DFT results

Calculations on Cd on Mo's site in 2H-MoTe2 (P63/mmc) with r²SCAN+rVV10 (remark: this charge state isn't settled) yield a d$_{min}$(Cd–Te), q = -2 of 2.84 angstrom, a Cd dopant offset from the lattice site at q = -2 of 0.22 angstrom, a d$_{min}$(Cd–Te), q = -3 of 2.85 angstrom and a Cd dopant offset from the lattice site at q = -3 of 0.17 angstrom.